Simulation summary

VGa$_4$O$_8$ (#12), Co-on-Ga substitution (4-fold site), 1 in 8
functional: r²SCAN
total spin moment m$_s$ of the cell: 4 μ_B
largest local magnetic moment (spin contribution): 2.533 μ_B

epsilon-indium monoselenide, Co-on-In substitution (site 2 of 2), 1 in 16
functional: LDA
total spin moment m$_s$ of the cell: 2 μ_B
largest local magnetic moment (spin contribution): 1.904 μ_B

SrBa$_4$Te$_5$ (#166), As-on-Te substitution (site 2 of 3), 1 in 20
functional: r²SCAN
total spin moment m$_s$ of the cell: 1 μ_B
largest local magnetic moment (spin contribution): 0.649 μ_B

Al$_2$SrTe$_4$ (#66), Sb-on-Te substitution (site 2 of 2), 1 in 24
functional: HSE06+SOC
remark: doubtful: the moment doesn't fit the electron count, so bands are partly filled on this k-mesh
total spin moment m$_s$ of the cell: 0.872 μ_B
largest local magnetic moment (spin contribution): 0.414 μ_B
maximum magnitude of the site-projected orbital moment: 0.015 μ_B

HfGeO4 (P4/nbm), Sc substituting for Hf, 1 in 8
functional: r²SCAN
total spin moment m$_s$ of the cell: 1 μ_B
largest local magnetic moment (spin contribution): 0.043 μ_B

Ga$_6$PAs$_2$Sb$_3$ (#8), neutral vacant Ga site (next to 2 As and 2 Sb), 36-atom cell
functional: r2SCAN50
total spin moment m$_s$ of the cell: 1 μ_B
largest local magnetic moment (spin contribution): 0.243 μ_B

α-triphosphorus pentanitride (#15), S-on-N substitution (site 3 of 3), 1 in 30
functional: r²SCAN
total spin moment m$_s$ of the cell: 1 μ_B
largest local magnetic moment (spin contribution): 0.125 μ_B

H$_2$FePO$_5$ (#15), Ni-on-Fe substitution, 1 in 4
functional: PBEsol
remark: not the ground state; doubtful: the cell isn't fully relaxed
total spin moment m$_s$ of the cell: 16 μ_B
largest local magnetic moment (spin contribution): 3.893 μ_B

PtSn$_3$S$_7$Te (#160), Cr-on-Pt substitution, 1 in 4
functional: r2SCAN+rVV10
remark: doubtful: the moment doesn't fit the electron count, so bands are partly filled on this k-mesh
total spin moment m$_s$ of the cell: 2.256 μ_B
largest local magnetic moment (spin contribution): 2.852 μ_B

palmierite-type strontium orthovanadate, In-on-Sr substitution (10-fold site), 8.33% In
functional: r²SCAN
total spin moment m$_s$ of the cell: 1 μ_B
largest local magnetic moment (spin contribution): 0.274 μ_B

Zr$_2$Hf$_2$S$_5$Se$_3$ (#6), neutral vacant Se site (site 3 of 3), 24-atom cell
functional: TASK
total spin moment m$_s$ of the cell: 1.925 μ_B
largest local magnetic moment (spin contribution): 0.397 μ_B

NbTeBr$_3$ (#13), neutral vacant Nb site, 40-atom cell
functional: rVV10
total spin moment m$_s$ of the cell: 1 μ_B
largest local magnetic moment (spin contribution): 0.309 μ_B

MnLaF$_5$ (#15), Ca-on-La substitution, 1 in 4
functional: r2SCAN+rVV10
remark: not the ground state
total spin moment m$_s$ of the cell: 19 μ_B
largest local magnetic moment (spin contribution): 4.138 μ_B

RbK3Na2As2 (P3m1), neutral Rb vacancy, 32-atom cell
functional: r²SCAN
total spin moment m$_s$ of the cell: 0.999 μ_B
largest local magnetic moment (spin contribution): 0.112 μ_B

CdBiS2Cl (C2/m), neutral Bi-on-Cd antisite (next to 6 S), 30-atom cell
functional: r²SCAN
remark: doubtful
total spin moment m$_s$ of the cell: 0.996 μ_B

α-copper(II) orthovanadate (#2), Sn-on-vanadium substitution, 1 in 4
functional: r²SCAN
total spin moment m$_s$ of the cell: 5 μ_B
largest local magnetic moment (spin contribution): 0.695 μ_B

Pd$_9$Ta$_2$Mg (#123), Mo-on-Ta substitution, 1 in 8
functional: BEEF-vdW
remark: doubtful
total spin moment m$_s$ of the cell: 2.215 μ_B

α-PbO2-type germanium dioxide, Cu-on-Ge substitution, 1 in 8
functional: r²SCAN
total spin moment m$_s$ of the cell: 1.024 μ_B
largest local magnetic moment (spin contribution): 0.675 μ_B

barium metavanadate (#21), Ti-on-vanadium substitution (site 1 of 2), 1 in 6
functional: PBEsol
total spin moment m$_s$ of the cell: 1 μ_B
largest local magnetic moment (spin contribution): 0.388 μ_B

Gd2O3 (Ia-3), Mo substituting for Gd (site 2 of 2), 1 in 16
functional: PBEsol
total spin moment m$_s$ of the cell: 108 μ_B
largest local magnetic moment (spin contribution): 6.855 μ_B

double perovskite NaCs$_2$SbCl$_6$ (#225), neutral Li in an interstitial position, 30-atom cell
functional: r²SCAN
total spin moment m$_s$ of the cell: 1 μ_B
largest local magnetic moment (spin contribution): 0.353 μ_B

magnesium orthosilicate (#36), Cu-on-Si substitution, 1 in 6
functional: rVV10
total spin moment m$_s$ of the cell: 1 μ_B
largest local magnetic moment (spin contribution): 0.406 μ_B

wurtzite cadmium selenide, Mn-on-Cd substitution, 1 in 18
functional: TASK
total spin moment m$_s$ of the cell: 5.007 μ_B
largest local magnetic moment (spin contribution): 4.532 μ_B

calcium orthovanadate (#12), Hf-on-vanadium substitution, 1 in 8
functional: AK13
total spin moment m$_s$ of the cell: 1 μ_B
largest local magnetic moment (spin contribution): 0.672 μ_B